Computed values

[full matrix elements in PBEsol, on HSE06's bands] BaCeN2 (barium cerium nitride) (P63/mmc): electron mobility calculated with full electron–phonon matrix elements = 95 cm2/V·s, full-matrix-element hole mobility = 58 cm2/V·s
[DFT (r2SCAN)] Cd3GaO4 (cadmium gallium oxide) (I-42m): electrical resistivity due to phonon scattering at 300 K in the direction of highest conductivity (r²SCAN plus any spin-orbit coupling correction) = 26.54 μΩ-cm
[hybrid DFT (HSE06)] Zn2Cd2TeSe3 (C2): calculated band gap = 1.78 eV
[r2SCAN+rVV10] BiGeTe3 (P-31m): theoretical density = 6.48 g cm⁻³, signed distance to the hull of all other phases (positive above) = -28 meV per atom, cohesive energy per atom = 3.01 eV/atom
[DFT (r2SCAN)] Rb2Mn3O4 (rubidium manganese oxide) (C2/c), (2 0 -1) face: surface energy = 0.61 J/m²
[Meep, on r2SCAN+rVV10 with the gap of HSE06] Pb3GeS4 (Pmn21): polarization extinction ratio (PER) of the wire grid at 193 nm = 13.4 dB, wire-grid transmission for the passed polarisation at 193 nm = 27 %
[DFT (r2SCAN)] CrGeO4 (I41md): r²SCAN fraction of the positive part of CTE(300 K) compensated by modes with γ_i < 0 = 0.00 %, mean linear thermal expansion coefficient at 300 K within the full quasi-harmonic approximation (r2SCAN) = 5.8 ×10⁻⁶ K⁻¹, average αK_T from 300 to 1000 K calculated with r²SCAN = 5.56 MPa/K
[DFT (r2SCAN)] Y2In intermetallic (P63/mmc) (remark: the magnetic order is undecided): highest magnetic moment on any atom = 0.34 μ_B, magnetisation μ_0M = 0.00 T, magnitude of the spin polarization at the Fermi level = 0.00 %, energy advantage of parallel spin alignment over the best alternative arrangement = -3 meV per magnetic atom